First-principles data

Within TASK, interstitial F atom in the vicinity of the a-Al2O3/a-InGaZn4O7 interface (7.0 Å from interface 1 in the amorphous InGaZn4O7 layer, with 1 In and 1 Zn nearest neighbors at charge +1 versus 1 In and 1 Zn at charge -1) (remark: one site in one model; a metastable level in HSE06; the glass itself may hold the carrier; involves a charge at which the stack's own anions bond to each other; the same calculation in HSE06 missed its lab check) is found to have a transition level above valence band of amorphous InGaZn4O7 (+1/0) of 0.20 eV.

Within HISS, interstitial O atom in the vicinity of the a-HfO2/a-InGaZn4O7 interface (d = 0.5 Å from interface 1 into a-InGaZn4O7, bonding: 2 O (q = +2), 2 Hf + 1 Zn (q = -2)) (remark: one site in one model; includes a wider rearrangement of the stack; the defect moves or rebonds away from this site; the same calculation in HSE06 missed its lab check) is found to have a transition level above valence band of amorphous InGaZn4O7 (0/-2) of 2.54 eV.